gas-phase DEA of GeCl3(hfac) releasing the hfac⁻ anion and neutral GeCl3 (hfac: hexafluoroacetylacetonato) was studied in PBE0-D3(BJ)//ωB97X-D3(BJ) (remark: not checked against measurements), where its thermochemical threshold at 0 K equals -1.19 eV.